{"formula": "SnSiGe2O8", "sg": "No. 12", "case": "C2/m chemical order, 33% hetero-pairs", "xc": "PBE", "direction-averaged hole mass m_h (harmonic mean) [m_0]": 1.442, "relative energy E_rel (reference: P-1 ordering) [meV atom⁻¹]": 22.78}
{"formula": "Ga5AlAs6", "sg": "No. 8", "case": "(001) plane strained biaxially by +1%", "xc": "r2SCAN", "direction-averaged hole mass m_h (harmonic mean) [m_0]": 0.153, "elastic strain energy [meV atom⁻¹]": 1.901, "mean in-plane stress (negative in compression) [GPa]": 1.396}
{"formula": "stishovite (SiO2)", "sg": "No. 136", "xc": "PBEsol", "direction-averaged hole mass m_h (harmonic mean) [m_0]": 1.240}
{"formula": "ScGaAl2N4", "sg": "No. 156", "xc": "PBEsol", "direction-averaged hole mass m_h (harmonic mean) [m_0]": 0.780}
{"formula": "sphalerite-type CdTe", "case": "in the HgTe lattice", "xc": "r2SCAN", "direction-averaged hole mass m_h (harmonic mean) [m_0]": 0.204, "measured": "unstrained CdTe (F-43m): hole mass 0.63 m_e"}
{"formula": "Pb2HfTiO6", "sg": "No. 123", "xc": "PBE", "direction-averaged hole mass m_h (harmonic mean) [m_0]": 0.415}
{"formula": "alpha-cristobalite-like CO2", "sg": "P41212", "case": "-3.6% biaxial strain in the (001) plane", "xc": "PBEsol+D3", "direction-averaged hole mass m_h (harmonic mean) [m_0]": 1.386}
{"formula": "B2NP", "sg": "No. 156", "xc": "WC", "direction-averaged hole mass m_h (harmonic mean) [m_0]": 0.326}
{"formula": "Cu2S", "sg": "P43212", "case": "+1% uniaxial strain along [110]", "xc": "PBEsol", "remark": "doubtful", "direction-averaged hole mass m_h (harmonic mean) [m_0]": 0.944, "measured": "Cu2S (P21/c): hole mass 1.82 m_e (2.2e+19 carriers per cm³, 300 K, undoped)"}
{"formula": "Cd7S4Se3", "sg": "No. 160", "xc": "r2SCAN", "direction-averaged hole mass m_h (harmonic mean) [m_0]": 0.376}
{"formula": "WMoSe2Te2", "sg": "No. 156", "case": "strained +6.75% in shear between [11-20] and [0001]", "xc": "GLLB-SC", "direction-averaged hole mass m_h (harmonic mean) [m_0]": 1.066}
{"formula": "calcite-type ScBO3", "sg": "No. 167", "case": "(11-20) plane strained biaxially by +2%, remaining dimensions unchanged", "xc": "PBE", "remark": "doubtful", "direction-averaged hole mass m_h (harmonic mean) [m_0]": 1.691}
{"formula": "Ge3N4", "sg": "P31c", "case": "+4.5% biaxial strain in the (0001) plane, other dimensions held", "xc": "PBE", "remark": "doubtful", "direction-averaged hole mass m_h (harmonic mean) [m_0]": 1.354}
{"formula": "LiMn2InTe4", "sg": "No. 121", "xc": "PBEsol", "direction-averaged hole mass m_h (harmonic mean) [m_0]": 1.285, "largest on-site spin moment [Bohr magnetons]": 4.438}
{"formula": "NaAg3I4", "sg": "No. 215", "case": "(001) plane strained biaxially by -0.75%", "xc": "GFN1-xTB (tight binding)", "direction-averaged hole mass m_h (harmonic mean) [m_0]": 0.725, "elastic strain energy [meV atom⁻¹]": 0.308, "mean in-plane stress (negative in compression) [GPa]": -0.173}
{"formula": "PF5", "sg": "No. 194", "xc": "r²SCAN+D3(BJ)", "remark": "doubtful", "direction-averaged hole mass m_h (harmonic mean) [m_0]": 7.991}
{"formula": "InGaAl2P4", "sg": "No. 6", "case": "ε_[010] = +1.5%, uniaxial", "xc": "GLLB-SC", "direction-averaged hole mass m_h (harmonic mean) [m_0]": 0.421}
{"formula": "Si2GeO6", "sg": "No. 21", "case": "(001) plane strained biaxially by +2%", "xc": "LDA", "remark": "doubtful", "direction-averaged hole mass m_h (harmonic mean) [m_0]": 2.748}
{"formula": "TiSiO4", "sg": "No. 65", "xc": "PBEsol", "direction-averaged hole mass m_h (harmonic mean) [m_0]": 1.773, "Hill shear modulus [GPa]": 149.6, "aggregate Young's modulus Y (VRH) [GPa]": 375.9}
{"formula": "CuBiO2", "sg": "No. 156", "case": "at a pressure of 4 GPa", "xc": "PBE+D3", "remark": "doubtful", "direction-averaged hole mass m_h (harmonic mean) [m_0]": 1.649}
{"formula": "Ba3GeSe4", "sg": "P4/mmm", "xc": "LDA", "direction-averaged hole mass m_h (harmonic mean) [m_0]": 0.557}
{"formula": "ScGe2SbTe5", "sg": "No. 156", "case": "(0001) plane strained biaxially by -1.5%", "xc": "GLLB-SC", "direction-averaged hole mass m_h (harmonic mean) [m_0]": 0.127}
{"formula": "Sc2Ge2Se5", "sg": "No. 164", "xc": "PBE", "direction-averaged hole mass m_h (harmonic mean) [m_0]": 0.643}
{"formula": "HfZrGe2O8", "sg": "No. 3", "case": "in the HfZrTi2O8 lattice", "xc": "LDA", "remark": "doubtful", "direction-averaged hole mass m_h (harmonic mean) [m_0]": 2.977}